Simulation summary

crystal & space group & case & lab value & theory & formation energy per atom [eV atom⁻¹] \\
\hline
tetragonal zircon bismuth vanadate & No. 141 & - & - & HSE & -1.97 \\
SrCaGa4O8 & P21/c & - & - & HSE & -2.32 \\
K4Nb3O10 & No. 139 & - & - & r²SCAN & -2.57 \\
MgZr4O4N & No. 87 & NM calculation & - & r²SCAN & -2.43 \\
Sr15PdGe16O48 & No. 139 & NM calculation & - & r2SCANh & -2.35 \\
Hf2Ir & No. 62 & NM calculation & - & r²SCAN & -0.81 \\
Er2PdGa3 & No. 8 & - & - & GGA-PBEsol & -0.81 \\
Ag8In7ZrTe8Se8 & No. 5 & - & - & r2SCAN+rVV10 & -0.41 \\
CoIrSb4C6O6F26 & No. 1 & - & - & r2SCAN+rVV10 & -1.90 \\
Ca2VO4 & P21/c & - & - & r2SCAN+U & -3.00 \\
NiSnTeO6 & No. 163 & - & - & r2SCAN+U & -1.45 \\
ScW23Rh48 & No. 6 & NM calculation & - & r²SCAN & -0.28 \\
Ca3MnO4 & No. 12 & - & - & r2SCAN+U & -2.94 \\
LuYO2(O2) & No. 8 & - & - & r2SCAN+rVV10 & -3.27 \\
wurtzite ZnO & P63mc & no spin & ZnO (hexagonal, P63mc): formation enthalpy -348 kJ/mol (293 K) & r²SCAN & -1.63 \\
CsTeSe3 & No. 14 & - & - & r2SCAN+rVV10 & -0.57 \\
chalcopyrite ZnSnAs2 & I-42d & - & formation enthalpy -58.6 kJ/mol, or -0.152 eV/atom & HSE06+D3 & -0.22 \\
MgAg3In3 & Ia-3d & - & - & r²SCAN & -0.06 \\
CeRhZn2 & Cmcm & - & - & r²SCAN & -0.62 \\
antiferroelectric orthorhombic lead hafnate & - & - & - & HSE & -2.57 \\
ScHfSb & No. 129 & - & - & r²SCAN & -0.76 \\
skutterudite rhodium triarsenide & - & - & - & r²SCAN & -0.50 \\
Cd2ZnSe2S & No. 36 & - & - & r2SCAN+rVV10 & -0.79 \\
BiGaO4 & No. 65 & - & - & r²SCAN & -1.35 \\